Crystal  System  Theory  Remark  (+6/+2) charge transition level above the a-ZrO<sub>2</sub> VBM [eV]
O vacancy with added S near the amorphous ZrO<sub>2</sub>/amorphous Al<sub>2</sub>O<sub>3</sub> interface  d<sub>int</sub> = 0.1 Å (in a-Al<sub>2</sub>O<sub>3</sub>, from interface #1)  TASK  one site in one model; the passivant doesn't stay bonded at the defect; includes a wider rearrangement of the stack; an unsure charge correction; the same calculation in HSE06 missed its lab check  1.11